DFT results

rev-vdW-DF2 predicts that 1T-GeSe2 (P-3m1, No. 164) (lattice parameters set to SnSe2 values) has a lowest zone-center optical phonon frequency (negative if imaginary) of 101.7 cm⁻¹.
WC gives cubic RbBr (Fm-3m, No. 225) (lattice parameters set to KBr values) a CBM effective mass of 0.35 m_e.
DFT (PBE) predicts that Mo4S7Se (R3m) (on the lattice of Sn4S7Se) has a magnetic moment per atom of 0.17 Bohr magnetons per atom.
DFT (PBE) predicts that β-FeB (Pnma) (remark: doubtful: it includes the strain energy of another functional's geometry) has a ΔEf of -0.36 eV atom⁻¹. As measured, it has a formation enthalpy of -71.2 kJ/mol (orthorhombic).